Crystal, Case, Method, Remark, "log10 of the equilibrium site occupancy (fraction of sites) by the intact molecule at 250 °C, neglecting reactions"
clean Cu(110) surface, "HfCl4 adsorbed on a full inhibitor layer of (dimethylamino)trimethylsilane (bound by SiMe3(NMe2) → SiC5H14N* + ½ H2; 1.9 per nm²), at a gas pressure of 10 Pa, in a 1.08 nm² simulation cell", transition-state theory on optB88-vdW//r²SCAN+rVV10, not checked against measurements; with estimated vibrations, -4.3